ordered Ta0.8Nb0.2C, film with its surfaces parallel to the (001) planes, thickness ~9 Å, Hf replacing the outermost Ta atoms; HSE06; density of electronic states g(E) within roughly 0.2 eV on either side of the Fermi level: 0.148 states/eV per atom
CaPtP (P-6m2, no. 187), (11-20) surface plane, film thickness 22.1 Å; v2-sregTM; density of electronic states g(E) within roughly 0.2 eV on either side of the Fermi level: 0.476 states/eV per atom
MgTaN2 (I41/amd, no. 141), (101) surface plane, film thickness 7.7 Å; rev-vdW-DF2; density of electronic states g(E) within roughly 0.2 eV on either side of the Fermi level: 0.202 states/eV per atom
Co3Ni2Si5 (P4/mmm, no. 123), (110) surface plane, film thickness 5.9 Å; HSE06; density of electronic states g(E) within roughly 0.2 eV on either side of the Fermi level: 0.248 states/eV per atom